Calculated properties

## amorphous SiO2 with 4.1 OH per nm², reaction O-H* + Co(iPr-amd)2 → O-Co(iPr-amd)* + HiPr-amd (Co(iPr-amd)2 = bis(N,N'-diisopropylacetamidinato)cobalt), 1.45 nm² cell
HSE06-D3(BJ)//r²SCAN+rVV10 results
remark: not checked against measurements; one patch of a glass that a learned potential made; the slab has a lower form
reaction energy (from the separated reactants to the separated products, with the surface annealed): -0.53 eV

## clean TiN(100), tris(acetylacetonato)rhodium adsorbed, cell footprint 1.78 nm²
transition-state theory on rev-vdW-DF2//r²SCAN+rVV10 results
remark: not checked against measurements; crowded by its periodic images; the adsorbed molecule has a nearly broken bond
Arrhenius activation energy of molecular desorption (250 °C): 3.69 eV
log10 of the rate constant of molecular desorption in s⁻¹ (150 °C): -24.6
log10 of the rate constant of molecular desorption in s⁻¹ (250 °C): -16.1
log10 of the rate constant of molecular desorption in s⁻¹ (350 °C): -10.5
log10 of the rate constant of molecular desorption in s⁻¹ (450 °C): -6.4